Simulation summary

Ho3CrO6 (R-3) | r2SCAN+U | formation energy: -3.63 eV/atom